Relaxed structures from a DFT study of H2 adsorbed on Ni/Si-terminated NiSi(111) precovered with 6.9 Cl per nm²

They can include metastable forms and reference structures, such as a clean host or a free molecule. Learned potentials proposed many of the starting structures, and made any amorphous part.

A slab (Cl8H2Ni42Si48), relaxed in rev-vdW-DF2 with the first 51 atoms held:
100
Lattice="12.2077 0 0 -3.6401 9.4845 0 0 0 25" pbc="T T F"
Si 10.925 0.632 6
Si 5.643 3.794 6
Si 0.36 6.955 6
Ni 10.224 2.833 6.214
Ni 4.942 5.995 6.214
Ni -0.341 9.156 6.214
Si 5.426 0.475 6.349
Si 0.144 3.637 6.349
Si 7.069 6.798 6.349
Si 1.746 1.488 6.425
Si 8.671 4.65 6.425
Si 3.389 7.811 6.425
Ni 3.874 2.291 6.56
Ni -1.409 5.453 6.56
Ni 5.516 8.614 6.56
Si 8.455 1.331 6.774
Si 3.172 4.492 6.774
Si -2.11 7.654 6.774
Ni 6.365 2.25 7.511
Ni 1.083 5.412 7.511
Ni 8.008 8.573 7.511
Ni -0.119 1.743 7.78
Ni 6.806 4.905 7.78
Ni 1.523 8.066 7.78
Si 9.998 2.662 8.517
Si 4.716 5.824 8.517
Si -0.567 8.985 8.517
Ni 2.372 1.702 8.731
Ni 9.297 4.863 8.731
Ni 4.015 8.025 8.731
Si 6.102 0.357 8.942
Si 4.499 2.505 8.866
Si 0.82 3.518 8.942
Si -0.783 5.667 8.866
Si 7.745 6.68 8.942
Si 6.142 8.828 8.866
Ni 8.229 1.16 9.077
Ni 2.947 4.321 9.077
Ni -2.336 7.483 9.077
Si 0.603 0.2 9.291
Si 7.528 3.361 9.291
Si 2.246 6.522 9.291
Ni 10.721 1.119 10.028
Ni 5.438 4.28 10.028
Ni 0.156 7.441 10.028
Ni 4.236 0.612 10.296
Ni -1.046 3.773 10.296
Ni 5.879 6.934 10.296
Si 2.147 1.531 11.033
Si 9.072 4.692 11.033
Si 3.789 7.854 11.033
Ni 6.726 0.593 11.22
Ni 1.435 3.764 11.234
Ni 8.365 6.924 11.231
Si 8.853 1.389 11.408
Si 5.168 2.395 11.413
Si 3.577 4.542 11.421
Si -0.127 5.566 11.395
Si -1.714 7.712 11.415
Si 6.792 8.723 11.405
Ni 0.385 0.045 11.577
Ni 7.313 3.217 11.59
Ni 2.038 6.381 11.613
Si -0.327 2.24 11.769
Si 6.604 5.41 11.774
Si 1.323 8.568 11.771
Ni 4.461 6.316 12.652
Ni 3.282 2.575 12.814
Ni 9.697 3.105 12.754
Ni -1.984 5.78 12.845
Ni 4.937 8.948 12.848
Ni -0.858 9.411 12.782
Si 6.602 0.378 13.574
Ni 5.71 2.518 13.609
Si 1.273 3.436 13.567
Ni 0.475 5.622 13.558
Si 8.228 6.658 13.57
Ni 7.384 8.81 13.577
Ni -0.507 1.854 13.916
Ni 6.428 5.029 13.931
Ni 1.24 8.155 13.924
Si 7.807 3.091 13.999
Si 4.224 4.324 13.982
Si -2.752 9.468 14.006
Si 2.582 6.105 14.074
Si -0.975 7.409 14.13
Si 9.515 1.088 14.178
Si 4.219 0.936 14.271
Si -1.085 4.125 14.27
Si 5.835 7.286 14.259
Cl 0.639 1.043 15.908
Cl 7.6 4.22 15.875
Cl 2.32 7.326 15.886
Cl -1.366 7.489 16.199
Cl 4.063 1.146 16.335
Cl 9.124 1.093 16.251
Cl -1.245 4.142 16.337
Cl 5.639 7.21 16.329
H 2.501 3.756 17.096
H 1.968 4.283 17.162

A slab (Cl8H2Ni42Si48), relaxed in rev-vdW-DF2 with the first 51 atoms held:
100
Lattice="12.2077 0 0 -3.6401 9.4845 0 0 0 25" pbc="T T F"
Si 10.925 0.632 6
Si 5.643 3.794 6
Si 0.36 6.955 6
Ni 10.224 2.833 6.214
Ni 4.942 5.995 6.214
Ni -0.341 9.156 6.214
Si 5.426 0.475 6.349
Si 0.144 3.637 6.349
Si 7.069 6.798 6.349
Si 1.746 1.488 6.425
Si 8.671 4.65 6.425
Si 3.389 7.811 6.425
Ni 3.874 2.291 6.56
Ni -1.409 5.453 6.56
Ni 5.516 8.614 6.56
Si 8.455 1.331 6.774
Si 3.172 4.492 6.774
Si -2.11 7.654 6.774
Ni 6.365 2.25 7.511
Ni 1.083 5.412 7.511
Ni 8.008 8.573 7.511
Ni -0.119 1.743 7.78
Ni 6.806 4.905 7.78
Ni 1.523 8.066 7.78
Si 9.998 2.662 8.517
Si 4.716 5.824 8.517
Si -0.567 8.985 8.517
Ni 2.372 1.702 8.731
Ni 9.297 4.863 8.731
Ni 4.015 8.025 8.731
Si 6.102 0.357 8.942
Si 4.499 2.505 8.866
Si 0.82 3.518 8.942
Si -0.783 5.667 8.866
Si 7.745 6.68 8.942
Si 6.142 8.828 8.866
Ni 8.229 1.16 9.077
Ni 2.947 4.321 9.077
Ni -2.336 7.483 9.077
Si 0.603 0.2 9.291
Si 7.528 3.361 9.291
Si 2.246 6.522 9.291
Ni 10.721 1.119 10.028
Ni 5.438 4.28 10.028
Ni 0.156 7.441 10.028
Ni 4.236 0.612 10.296
Ni -1.046 3.773 10.296
Ni 5.879 6.934 10.296
Si 2.147 1.531 11.033
Si 9.072 4.692 11.033
Si 3.789 7.854 11.033
Ni 1.441 3.745 11.187
Ni 8.367 6.929 11.229
Ni 6.704 0.589 11.271
Si 8.849 1.392 11.417
Si 5.158 2.398 11.397
Si 3.574 4.528 11.419
Si -1.705 7.703 11.418
Si 6.796 8.729 11.4
Si -0.122 5.555 11.456
Ni 2.037 6.323 11.537
Ni 0.389 0.051 11.584
Ni 7.319 3.21 11.573
Si -0.316 2.249 11.764
Si 6.623 5.407 11.764
Si 1.313 8.535 11.776
Ni 4.441 6.254 12.725
Ni 3.286 2.626 12.833
Ni 9.698 3.108 12.783
Ni 4.942 8.953 12.831
Ni -0.872 9.435 12.75
Ni -1.989 5.788 12.863
Si 1.288 3.533 13.534
Si 6.554 0.245 13.636
Ni 5.77 2.465 13.557
Ni 0.498 5.721 13.639
Si 8.216 6.664 13.571
Ni 7.372 8.817 13.581
Ni -0.48 1.887 13.907
Ni 6.443 5.054 13.92
Si 2.547 6.611 13.869
Ni 1.081 8.259 13.948
Si 7.814 3.177 14.014
Si -2.764 9.459 13.997
Si 4.288 4.25 14.095
Si 9.549 1.1 14.154
Si -1.06 7.421 14.2
Si 4.186 1.015 14.267
Si -1.061 4.155 14.281
Si 5.807 7.306 14.272
Cl 0.668 1.131 15.857
Cl 7.541 4.271 15.911
Cl 3.677 4.379 16.104
Cl 9.106 1.17 16.213
Cl 4.062 0.973 16.338
Cl -1.223 4.16 16.347
Cl 5.461 7.332 16.316
Cl -1.519 7.494 16.261
H 1.56 7.244 17.456
H 2.31 7.22 17.509

A slab (Cl8H2Ni42Si48), relaxed in rev-vdW-DF2 with the first 51 atoms held:
100
Lattice="12.2077 0 0 -3.6401 9.4845 0 0 0 25" pbc="T T F"
Si 10.925 0.632 6
Si 5.643 3.794 6
Si 0.36 6.955 6
Ni 10.224 2.833 6.214
Ni 4.942 5.995 6.214
Ni -0.341 9.156 6.214
Si 5.426 0.475 6.349
Si 0.144 3.637 6.349
Si 7.069 6.798 6.349
Si 1.746 1.488 6.425
Si 8.671 4.65 6.425
Si 3.389 7.811 6.425
Ni 3.874 2.291 6.56
Ni -1.409 5.453 6.56
Ni 5.516 8.614 6.56
Si 8.455 1.331 6.774
Si 3.172 4.492 6.774
Si -2.11 7.654 6.774
Ni 6.365 2.25 7.511
Ni 1.083 5.412 7.511
Ni 8.008 8.573 7.511
Ni -0.119 1.743 7.78
Ni 6.806 4.905 7.78
Ni 1.523 8.066 7.78
Si 9.998 2.662 8.517
Si 4.716 5.824 8.517
Si -0.567 8.985 8.517
Ni 2.372 1.702 8.731
Ni 9.297 4.863 8.731
Ni 4.015 8.025 8.731
Si 6.102 0.357 8.942
Si 4.499 2.505 8.866
Si 0.82 3.518 8.942
Si -0.783 5.667 8.866
Si 7.745 6.68 8.942
Si 6.142 8.828 8.866
Ni 8.229 1.16 9.077
Ni 2.947 4.321 9.077
Ni -2.336 7.483 9.077
Si 0.603 0.2 9.291
Si 7.528 3.361 9.291
Si 2.246 6.522 9.291
Ni 10.721 1.119 10.028
Ni 5.438 4.28 10.028
Ni 0.156 7.441 10.028
Ni 4.236 0.612 10.296
Ni -1.046 3.773 10.296
Ni 5.879 6.934 10.296
Si 2.147 1.531 11.033
Si 9.072 4.692 11.033
Si 3.789 7.854 11.033
Ni 1.441 3.745 11.187
Ni 8.367 6.929 11.229
Ni 6.704 0.589 11.271
Si 8.849 1.392 11.417
Si 5.158 2.398 11.397
Si 3.574 4.528 11.419
Si -1.705 7.703 11.418
Si 6.796 8.729 11.4
Si -0.122 5.555 11.456
Ni 2.037 6.323 11.537
Ni 0.389 0.051 11.584
Ni 7.319 3.21 11.573
Si -0.316 2.249 11.764
Si 6.623 5.407 11.764
Si 1.313 8.535 11.776
Ni 4.441 6.254 12.725
Ni 3.286 2.627 12.833
Ni 9.698 3.108 12.783
Ni 4.941 8.953 12.832
Ni -0.872 9.435 12.75
Ni -1.989 5.788 12.863
Si 1.288 3.533 13.534
Si 6.554 0.246 13.636
Ni 5.77 2.466 13.558
Ni 0.498 5.721 13.639
Si 8.216 6.665 13.571
Ni 7.372 8.817 13.581
Ni -0.48 1.887 13.907
Ni 6.443 5.054 13.92
Si 2.547 6.612 13.869
Ni 1.081 8.259 13.948
Si 7.814 3.178 14.014
Si -2.764 9.459 13.997
Si 4.287 4.251 14.096
Si 9.549 1.1 14.154
Si -1.06 7.421 14.2
Si 4.185 1.015 14.267
Si -1.061 4.156 14.281
Si 5.807 7.306 14.272
Cl 0.668 1.131 15.857
Cl 7.541 4.271 15.911
Cl 3.675 4.381 16.104
Cl 9.106 1.17 16.213
Cl 4.06 0.976 16.338
Cl -1.223 4.16 16.347
Cl 5.463 7.332 16.316
Cl -1.517 7.494 16.262
H 1.566 7.298 17.471
H 2.315 7.252 17.529

A slab (Cl8H2Ni42Si48), relaxed in rev-vdW-DF2 with the first 51 atoms held:
100
Lattice="12.2077 0 0 -3.6401 9.4845 0 0 0 25" pbc="T T F"
Si 10.925 0.632 6
Si 5.643 3.794 6
Si 0.36 6.955 6
Ni 10.224 2.833 6.214
Ni 4.942 5.995 6.214
Ni -0.341 9.156 6.214
Si 5.426 0.475 6.349
Si 0.144 3.637 6.349
Si 7.069 6.798 6.349
Si 1.746 1.488 6.425
Si 8.671 4.65 6.425
Si 3.389 7.811 6.425
Ni 3.874 2.291 6.56
Ni -1.409 5.453 6.56
Ni 5.516 8.614 6.56
Si 8.455 1.331 6.774
Si 3.172 4.492 6.774
Si -2.11 7.654 6.774
Ni 6.365 2.25 7.511
Ni 1.083 5.412 7.511
Ni 8.008 8.573 7.511
Ni -0.119 1.743 7.78
Ni 6.806 4.905 7.78
Ni 1.523 8.066 7.78
Si 9.998 2.662 8.517
Si 4.716 5.824 8.517
Si -0.567 8.985 8.517
Ni 2.372 1.702 8.731
Ni 9.297 4.863 8.731
Ni 4.015 8.025 8.731
Si 6.102 0.357 8.942
Si 4.499 2.505 8.866
Si 0.82 3.518 8.942
Si -0.783 5.667 8.866
Si 7.745 6.68 8.942
Si 6.142 8.828 8.866
Ni 8.229 1.16 9.077
Ni 2.947 4.321 9.077
Ni -2.336 7.483 9.077
Si 0.603 0.2 9.291
Si 7.528 3.361 9.291
Si 2.246 6.522 9.291
Ni 10.721 1.119 10.028
Ni 5.438 4.28 10.028
Ni 0.156 7.441 10.028
Ni 4.236 0.612 10.296
Ni -1.046 3.773 10.296
Ni 5.879 6.934 10.296
Si 2.147 1.531 11.033
Si 9.072 4.692 11.033
Si 3.789 7.854 11.033
Ni 1.441 3.745 11.186
Ni 8.366 6.929 11.229
Ni 6.704 0.589 11.271
Si 8.849 1.392 11.416
Si 5.158 2.398 11.398
Si 3.574 4.528 11.418
Si -1.705 7.703 11.419
Si 6.796 8.729 11.401
Si -0.122 5.556 11.457
Ni 2.037 6.324 11.538
Ni 0.389 0.051 11.584
Ni 7.319 3.21 11.573
Si -0.317 2.249 11.764
Si 6.623 5.408 11.764
Si 1.313 8.535 11.777
Ni 4.44 6.254 12.724
Ni 3.285 2.627 12.832
Ni 9.698 3.109 12.782
Ni 4.941 8.953 12.831
Ni -0.872 9.434 12.751
Ni -1.99 5.789 12.863
Si 1.288 3.534 13.532
Si 6.555 0.247 13.636
Ni 5.769 2.466 13.558
Ni 0.498 5.722 13.64
Si 8.214 6.664 13.571
Ni 7.372 8.817 13.583
Ni -0.482 1.889 13.906
Ni 6.442 5.054 13.92
Si 2.548 6.612 13.872
Ni 1.082 8.259 13.949
Si 7.814 3.176 14.014
Si -2.764 9.463 13.996
Si 4.286 4.251 14.096
Si 9.548 1.1 14.155
Si -1.058 7.421 14.199
Si 4.185 1.015 14.267
Si -1.063 4.157 14.281
Si 5.804 7.306 14.272
Cl 0.674 1.141 15.853
Cl 7.54 4.272 15.91
Cl 3.672 4.377 16.105
Cl 9.112 1.169 16.217
Cl 4.064 0.97 16.339
Cl -1.226 4.162 16.346
Cl 5.446 7.33 16.311
Cl -1.523 7.498 16.257
H 7.818 8.675 18.13
H 8.157 8.447 18.76

A slab (Cl8H2Ni42Si48), relaxed in rev-vdW-DF2 with the first 51 atoms held:
100
Lattice="12.2077 0 0 -3.6401 9.4845 0 0 0 25" pbc="T T F"
Si 10.925 0.632 6
Si 5.643 3.794 6
Si 0.36 6.955 6
Ni 10.224 2.833 6.214
Ni 4.942 5.995 6.214
Ni -0.341 9.156 6.214
Si 5.426 0.475 6.349
Si 0.144 3.637 6.349
Si 7.069 6.798 6.349
Si 1.746 1.488 6.425
Si 8.671 4.65 6.425
Si 3.389 7.811 6.425
Ni 3.874 2.291 6.56
Ni -1.409 5.453 6.56
Ni 5.516 8.614 6.56
Si 8.455 1.331 6.774
Si 3.172 4.492 6.774
Si -2.11 7.654 6.774
Ni 6.365 2.25 7.511
Ni 1.083 5.412 7.511
Ni 8.008 8.573 7.511
Ni -0.119 1.743 7.78
Ni 6.806 4.905 7.78
Ni 1.523 8.066 7.78
Si 9.998 2.662 8.517
Si 4.716 5.824 8.517
Si -0.567 8.985 8.517
Ni 2.372 1.702 8.731
Ni 9.297 4.863 8.731
Ni 4.015 8.025 8.731
Si 6.102 0.357 8.942
Si 4.499 2.505 8.866
Si 0.82 3.518 8.942
Si -0.783 5.667 8.866
Si 7.745 6.68 8.942
Si 6.142 8.828 8.866
Ni 8.229 1.16 9.077
Ni 2.947 4.321 9.077
Ni -2.336 7.483 9.077
Si 0.603 0.2 9.291
Si 7.528 3.361 9.291
Si 2.246 6.522 9.291
Ni 10.721 1.119 10.028
Ni 5.438 4.28 10.028
Ni 0.156 7.441 10.028
Ni 4.236 0.612 10.296
Ni -1.046 3.773 10.296
Ni 5.879 6.934 10.296
Si 2.147 1.531 11.033
Si 9.072 4.692 11.033
Si 3.789 7.854 11.033
Ni 6.724 0.606 11.229
Ni 8.366 6.907 11.187
Ni 1.421 3.751 11.271
Si 8.86 1.38 11.418
Si 5.153 2.406 11.4
Si 3.566 4.553 11.417
Si -0.125 5.56 11.398
Si -1.709 7.69 11.419
Ni 0.394 0 11.537
Si 6.803 8.717 11.456
Ni 7.314 3.213 11.584
Ni 2.037 6.371 11.572
Si -0.33 2.212 11.777
Si 6.609 5.411 11.764
Si 1.341 8.569 11.764
Ni -0.842 9.416 12.725
Ni 3.299 2.63 12.831
Ni 9.693 3.112 12.751
Ni -1.997 5.788 12.833
Ni 4.415 6.27 12.783
Ni 4.936 8.95 12.863
Si 8.213 6.694 13.534
Si 6.573 0.341 13.571
Ni 5.729 2.494 13.581
Si 1.271 3.407 13.636
Ni 0.487 5.627 13.558
Ni 7.423 8.883 13.639
Si 0.905 0.289 13.87
Ni -0.562 1.936 13.948
Ni 6.445 5.049 13.907
Ni 1.16 8.216 13.921
Si 7.801 3.137 13.997
Si 2.532 6.341 14.014
Si -0.995 7.412 14.096
Si 9.505 1.098 14.2
Si 4.266 4.261 14.153
Si 4.163 0.984 14.273
Si -1.097 4.177 14.267
Si 5.864 7.318 14.281
Cl 7.593 4.293 15.857
Cl 2.258 7.434 15.911
Cl -1.607 7.541 16.105
Cl 3.823 4.333 16.212
Cl 3.817 1.01 16.316
Cl 9.045 1.171 16.261
Cl -1.221 4.135 16.338
Cl 5.702 7.322 16.347
H -0.099 0.941 17.474
H 0.648 0.886 17.544
